DFT results

| Crystal | Space group | System | Method | Remark | Result |
|---|---|---|---|---|---|
| tungsten molybdenum nitride WMo₂N₃ | P6₃/mmc | at 2.5 GPa | DFT-r2SCAN | - | density of states within about 0.4 eV of the Fermi level 0.444 states/eV per atom |
| V-Fe-Co compound VFe₆Co₅ | Cmmm | strained +4.5% in shear between [100] and [010] | DFT-PBE | doubtful | density of states within about 0.4 eV of the Fermi level 0.792 states/eV per atom; spin polarisation near the Fermi level -43.80 %; largest spin moment on one atom 2.792 μB; energy relative to the unstrained cell 8.875 meV/atom; shear stress 5.488 GPa |
| beta-pyrochlore RbOs₂O₆ | - | - | DFT (LDA) | - | density of states within about 0.4 eV of the Fermi level 0.599 states/eV per atom |
| La-Ag-Cu-Al compound La₂Ag₃Cu₃Al₄ | Amm2 | - | PBE+D3(BJ) | - | density of states within about 0.4 eV of the Fermi level 0.435 states/eV per atom |
| C36 NbCo2 | P63/mmc | at 10 GPa | DFT-PBEsol | - | density of states within about 0.4 eV of the Fermi level 1.429 states/eV per atom |
| tantalum tungsten molybdenum nitride Ta₃WMo₄N₄ | P4mm | - | DFT (LDA) | - | density of states within about 0.4 eV of the Fermi level 0.304 states/eV per atom |
| TaNbC2 | P-6 | - | DFT (LDA) | - | density of states within about 0.4 eV of the Fermi level 0.535 states/eV per atom |
| Sn₃C₂Ge | P3m1 | - | DFT-PBEsol | - | density of states within about 0.4 eV of the Fermi level 0.195 states/eV per atom |
| Ta₈CN₇ | Pm | -3% uniaxial deformation along [100] | DFT-PBEsol | - | density of states within about 0.4 eV of the Fermi level 0.294 states/eV per atom; energy relative to the unstrained cell 9.048 meV/atom; uniaxial stress, positive in tension -7.243 GPa |
| cadmium osmium oxide Cd₂Os₂O₇ | Fd3̄m | - | DFT (LDA) | - | density of states within about 0.4 eV of the Fermi level 0.554 states/eV per atom |
| tungsten molybdenum telluride WMo₃Te₈ | Pm | biaxially strained by -1% in the (001) plane | PBE+D3(BJ) | - | density of states within about 0.4 eV of the Fermi level 0.346 states/eV per atom; energy relative to the unstrained cell 2.519 meV/atom; mean in-plane stress, positive in tension -1.572 GPa |
| ReB2 | P63/mmc | at 8 GPa | DFT-PBEsol | - | density of states within about 0.4 eV of the Fermi level 0.350 states/eV per atom |
| Fe-Pt-Ni compound Fe₂PtNi₉ | P4/mmm | biaxially strained by +3% in the (001) plane | DFT-PBE | - | density of states within about 0.4 eV of the Fermi level 1.067 states/eV per atom; spin polarisation near the Fermi level -53.10 %; largest spin moment on one atom 2.845 μB |
| TaMoS₂Se₂ | P3m1 | biaxially strained by +3% in the (0001) plane | PBE+D3(BJ) | doubtful: the average over energy may be far from the value at the Fermi level itself, and can even change the other way | density of states within about 0.4 eV of the Fermi level 0.376 states/eV per atom |
| tungsten gallium sulfide W₄GaS₈ | F4̄3m | biaxially strained by +0.75% in the (001) plane | DFT-PBE | doubtful: the average over energy may be far from the value at the Fermi level itself, and can even change the other way | density of states within about 0.4 eV of the Fermi level 0.375 states/eV per atom |
| Sn3Cd3SeS2Te3 | Cm | on the lattice of Sn3Ge3SeS2Te3 | rVV10 | - | density of states within about 0.4 eV of the Fermi level 0.141 states/eV per atom |
| molybdenum cobalt nickel phosphide Mo₂CoNiP₂ | P6̄2m | - | DFT-PBEsol | - | density of states within about 0.4 eV of the Fermi level 0.637 states/eV per atom |
| Ti-Mo-Al compound TiMoAl₄ | P2/c | - | r2SCAN+rVV10 | - | density of states within about 0.4 eV of the Fermi level 0.589 states/eV per atom |
| Mo₂SiGe₃ | Pm | biaxially strained by +1% in the (001) plane | DFT-r2SCAN | - | density of states within about 0.4 eV of the Fermi level 0.114 states/eV per atom; energy relative to the unstrained cell 3.312 meV/atom; mean in-plane stress, positive in tension 3.563 GPa |
| tantalum tin platinum sulfide TaSnPt₂S₈ | P2/m | - | r2SCAN+rVV10 | - | density of states within about 0.4 eV of the Fermi level 0.468 states/eV per atom |
| hafnium titanium niobium nitride Hf₃TiNb₂N₆ | P3̄m1 | biaxially strained by +0.75% in the (0001) plane | DFT-r2SCAN | - | density of states within about 0.4 eV of the Fermi level 0.354 states/eV per atom; energy relative to the unstrained cell 1.812 meV/atom; mean in-plane stress, positive in tension 3.659 GPa |
| tantalum niobium nitride Ta₂NbN₃ | P3̄m1 | - | PW91 | - | density of states within about 0.4 eV of the Fermi level 0.272 states/eV per atom |
| Mg₆O₄SeS | P3̄m1 | - | RPBE | - | density of states within about 0.4 eV of the Fermi level 0.043 states/eV per atom |
| VSeS | P-6m2 | on the lattice of WSeS | DFT-r2SCAN | - | density of states within about 0.4 eV of the Fermi level 0.198 states/eV per atom; spin polarisation near the Fermi level -13.56 %; largest spin moment on one atom 0.977 μB |